Task: estimate the r²SCAN+rVV10//rev-vdW-DF2 result for H<sub>2</sub>* → 2 H* on SiCl-precovered Mo(321) (5.4 SiCl/nm²) (lateral cell area: 1.11 nm²) (remark: the same calculation in rev-vdW-DF2 missed its lab check on clean surfaces' barriers; an adsorbed state may be short-lived; it may split as it lands; the layer is metastable).
Answer: activation barrier from the adsorbed reactant 0.13 eV